Simulation summary

Calculations on S on Si's site with added H near the interface of HfO2/SiO2 on Si0.75Ge0.25(001) strained to Si (2.5 Å into the Si0.75Ge0.25 from interface 1, the upper (001) face of Si0.75Ge0.25 against SiO2) with HSE06 hybrid DFT (remark: one site in one model; shallow levels aren't counted; includes a wider rearrangement of the stack) yield an equilibrium charge state with E_F = E_VBM of Si0.75Ge0.25 of 1 e and a stable charge state at the CBM of Si0.75Ge0.25 of -1 e.
Calculations on a Si vacancy with added 3 H near the interface of pseudomorphic Si0.75Ge0.25 on Si(001) (3.4 Å into the Si from interface 1) with r2SCAN meta-GGA (remark: one site in one model; shallow levels aren't counted) yield an equilibrium charge state with E_F = E_VBM of Si0.75Ge0.25 of 0.00 e and a stable charge state at the CBM of Si0.75Ge0.25 of -1 e.